First-principles data

Crystal & Space group & Method & Result \\
\hline
IrHfGe & Pnma & DFT (r2SCAN) & mass density 14.56 g cm⁻³; energy relative to the most stable decomposition products 25 meV atom⁻¹; atomization energy per atom 6.66 eV atom⁻¹; DOS at the Fermi level 0.42 per eV per atom \\
Li$_2$KRbCl$_4$ & I$\bar{4}$ & r2SCAN+rVV10 & mass density 2.30 g cm⁻³; energy relative to the most stable decomposition products 46 meV atom⁻¹; atomization energy per atom 3.44 eV atom⁻¹ \\